First-principles data

GaAl2As3 [I-4m2] / DFT (PBE) / cell length a 4.066 Å / unit cell dimension c 17.21 Å / theoretical density 4.066 g/cc / average nearest-neighbour interatomic distance 2.485 Å / smallest interatomic separation 2.482 Å
W2MoSi6 [C2/m, no. 12] / PET-OMat-S (machine-learned potential) / V/N 13.6 Å³ per atom
ordered In0.5GaAl0.5O3 [Cm, no. 8] / DFT (PBEsol) / average distance between Ga and its 4 nearest neighbours 1.921 Å / average distance between In and its 4 nearest neighbours 2.128 Å
ordered Ba0.5Sr0.5TiO3 [I4mm, no. 107] / PBEsol+U (remark: doubtful) / V/N 12.4 Å³ per atom